First-principles data

compound	case	functional	remark	result
clean Al(111) surface after addition of 4.8 F/nm²	recoil ejection of F from the surface, 8.143 eV primary knock-on atom F in the topmost position, 1 F–Al bond to the slab, directed along the normal toward vacuum, 0.83 nm² cell, 0 K, one simulation	r2SCAN molecular dynamics	-	E<sub>⊥</sub>(F) at t = 6.19 fs 6.21 eV; E<sub>⊥</sub>(F) at t = 13.65 fs 3.98 eV; E<sub>⊥</sub>(F) at t = 21.34 fs 2.62 eV; E<sub>⊥</sub>(F) at t = 32.72 fs 1.80 eV; E<sub>⊥</sub>(F) at t = 46.11 fs 1.41 eV; E<sub>⊥</sub>(F) at t = 58.33 fs 1.24 eV
clean Mo(110) surface after addition of 3.6 F/nm²	recoil ejection of F from the surface, one trajectory with 5.69 eV imparted along the outward normal to the topmost atom, F, held to the surface by 3 F-Mo bonds, 0.84 nm² surface cell at 0 K	r2SCAN molecular dynamics	the fragment may still share charge with the slab where its flight was stopped	E<sub>⊥</sub>(F) at t = 7.26 fs 4.87 eV; E<sub>⊥</sub>(F) at t = 15.44 fs 3.54 eV; E<sub>⊥</sub>(F) at t = 23.42 fs 2.59 eV; E<sub>⊥</sub>(F) at t = 34.85 fs 1.74 eV; E<sub>⊥</sub>(F) at t = 48.52 fs 1.31 eV; E<sub>⊥</sub>(F) at t = 61.16 fs 1.13 eV